Calculated properties

Crystal  Space group  Functional  Total magnetic moment per atom [μB/atom]
Al4InAs5  I-4  r2SCAN+rVV10  0.0
NiMg2O4  Imma  r2SCAN+U  0.0
WCaO4  Cmcm  r2SCAN0  0.0
Th4TiGe4MoN14  P-4  HSE  0.0
Nb2TiHfC2N2  P4/mmm  GGA-PBEsol  0.0
Al3InZnAs4Se  P1  HSE  0.0
N3H12Pb3BiTe4F4  P3m1  optB86b-vdW  0.0
AlSiCN  R3m  r²SCAN  0.0